Simulation summary

Q: What does r2SCAN with semicore states give for an O atom (bonded to 2 Ga and 1 Zn at 1.91 to 2.04 Å) in low-density a-InGaZnO$_{4}$ (ρ = 4.75 g/cm³) (quenched structure 5, no defects) (remark: such values missed their lab check; a learned potential made the glass)?
A: The quadrupole coupling C_Q of ¹⁷O is 3.92 MHz.